{"compound": "ordered Hf0.5Zr0.5O2", "space_group": "Pc, monoclinic", "system": "substitutional Ga on the Hf site next to substitutional Ti on the Hf site, polar orthorhombic polymorph, (001) planes occupied alternately by hafnium and zirconium, defect with net charge 0, electron spin 1/2 and symmetry close to C1", "method": "r2SCAN on HSE06 geometries", "remark": "a lower, rearranged state exists", "spin population summed over all Ga atoms [electrons]": 0.00, "spin population summed over all Hf atoms [electrons]": -0.01, "spin population summed over all O atoms [electrons]": 1.05, "spin population summed over all Ti atoms [electrons]": -0.03, "spin population summed over all Zr atoms [electrons]": -0.01}
{"compound": "SiHMe3 adsorbed on bare bixbyite Y2O3(111)", "system": "intact molecule, surface coverage 0.52 nm^-2", "method": "r2SCAN+rVV10", "remark": "at best metastable, as a reacted form is lower in r2SCAN+rVV10", "surface deformation energy [eV]": 0.05, "distortion energy of the adsorbate, E_dist,ads [eV]": 0.06, "interaction energy between the distorted adsorbate and distorted surface [eV]": -1.02, "nonlocal correlation contribution to the adsorption energy (dispersion) [eV]": -0.36}
{"compound": "amorphous multicomponent oxide with In, Ga and Zn cations in a mole ratio of 2:3:1", "system": "O atom (bonded to 1 In and 3 Ga; 3.37 Å from the defect) at an O vacancy holding one H (charge -1; as H on metal; the missing O was bonded to 1 In, 2 Ga and 1 Zn; nearest metals In at 1.6 Å, Ga at 2.0 Å, Ga at 2.1 Å, Zn at 2.7 Å and Ga at 3.5 Å)", "method": "LAK on r2SCAN geometries", "remark": "such values missed their lab check; a learned potential made the glass; it may ionize in a larger cell; metals trap two of the electrons, and in HSE06 such forms are almost never as stable as charge +1; the sign means little, as η is near 1", "oxygen-17 quadrupolar coupling C_Q [MHz]": -2.10}
{"compound": "interstitial H in amorphous In2O3 (in cells of 150 atoms)", "system": "Δμ = 0 relative to ½H2, E_F = CBM, sample 1 with 150 atoms", "method": "r²SCAN", "remark": "a learned potential made the glass; not checked against measurements", "minimum formation energy among the sites for charge +1 [eV]": -1.76, "formation energy of the charge -1 defect at its most stable site, with only hydrides counted in the -1 state [eV]": 1.44}
{"compound": "CH3O adsorbed on (0001)-oriented ruthenium after prior adsorption of 1.3 C₅H₅ groups per nm²", "system": "1.59 nm² surface supercell", "method": "RPBE//rev-vdW-DF2", "remark": "the same calculation in rev-vdW-DF2 missed its lab check on clean surfaces; the clean surface's cell may differ in width", "E_ads − E_ads(clean surface), positive if weaker [eV]": 0.14}
{"compound": "cleavage of SiH2Cl2* into SiHCl2* + H* on a NbSi2(10-12) slab terminated by Si and pre-covered by 3.9 N(CH3)2 per nm²", "system": "1.53 nm² surface supercell", "method": "optB88-vdW//rev-vdW-DF2", "remark": "the same calculation in rev-vdW-DF2 missed its lab check on clean surfaces' barriers; an adsorbed state may be short-lived; it may split as it lands; the surface itself rearranges; the layer rearranges into a higher form than its reference, and a lower one may exist; getting through the layer probably has a higher barrier", "activation energy from the adsorbed reactant [eV]": 0.32}
{"compound": "MgZn7Se8", "space_group": "F-43m", "system": "Hf on Zn's site, an ordered alloy, on the 4b site with 4 Se neighbours at a mean 2.47 Å", "method": "DD-RSH-CAM", "remark": "a lower state may be missing", "PL FWHM (300 K, hole capture, initial charge +1) [eV]": 0.31}
{"compound": "dissociation of adsorbed C2H2 into adsorbed CHC and H on Al/Rh-terminated RhAl(110) with 15.8 preadsorbed Al atoms per nm²", "system": "1.01 nm² surface supercell", "method": "r2SCAN+rVV10//rev-vdW-DF2", "remark": "the same calculation in rev-vdW-DF2 missed its lab check on clean surfaces' barriers; the surface itself rearranges; an adsorbed state may be short-lived", "reverse barrier referenced to the products adsorbed separately [eV]": 0.61}
{"compound": "rutile SnO2", "space_group": "P42/mnm", "system": "Pt on Sn's site, charge +1, spin 1/2, about D2h symmetry, nucleus: Sn with 6 O at 2.06 to 2.08 Å, 3.2 Å from the atom with the most spin, mean of 2 alike", "method": "r2SCAN on HSE06 geometries", "remark": "the isotropic part lacks core polarization", "Fermi contact term of the ¹¹⁹Sn hyperfine interaction [MHz]": 39.3, "A_dip(¹¹⁹Sn) (A∥ = A_iso + 2A_dip) [MHz]": 0.28}
{"compound": "amorphous SiO2 functionalized with 2.1 trimethylsilyloxy and 2.1 OH groups per nm²", "system": "one impact of a neutral 50 eV Ar atom, normal incidence, b(H) = 1.65 Å and b(O) = 0.92 Å, with H 1.5 Å above and O 1.2 Å below the top, T_s = 0 K, taken at maximum projectile force", "method": "RPBE on r2SCAN geometries", "remark": "not checked against measurements; one trajectory, not a mean; a learned potential made the glass", "potential energy V (zero for the slab at rest with the projectile far away) [eV]": 12.31}
{"compound": "Tl-doped ZnO (P63mc, 6.25% of Zn sites substituted, 2.6×10²¹ cm⁻³)", "system": "periodically doped with neutral impurities, r2SCAN cell parameters from before doping, excluding SOC", "method": "LAK on r2SCAN geometries", "remark": "not checked against measurements", "ΔE_V on doping (host-core aligned) [eV]": 0.019, "Bloch spectral weight of the VB edge [%]": 87, "atom-projected weight of Tl at the valence band edge E_V [%]": 0.3, "dopant-induced CB edge shift (host-core reference) [eV]": -0.736, "unfolded spectral weight of the conduction band minimum [%]": 78, "Tl-projected weight of the conduction-band edge [%]": 23}
{"compound": "Ge(111):H (1 H per top Ge)", "system": "etch step (*Ge)SiBr3 + HF(g) + H2O(g) → *GeH + H2O(g) + SiBr3F(g) (HF breaking the last Si-Ge back bond, with H2O as the proton's relay), 1.25 nm² supercell", "method": "HSE06-D3(BJ)//r2SCAN+rVV10", "remark": "r2SCAN+rVV10 missed its lab check on barriers; a higher saddle may lie on the way; the saddle covers only a later part of the step", "E_act (adsorbed reactants → TS) [eV]": 1.94, "TS energy relative to isolated reactants [eV]": 1.17}